Computed values

BaZnGa$_2$Sn [Imm2] / DFT (r2SCAN) / free-carrier plasma frequency: 3.84 eV / rms band velocity at the Fermi level: 7.32 ×10⁵ m/s / ρ·λ: 26.5 ×10⁻¹⁶ Ω m² / lowest plasma frequency ω$_p$: 2.53 eV / largest principal plasma frequency: 4.40 eV / ρλ product along the best axis: 21.2 ×10⁻¹⁶ Ω m²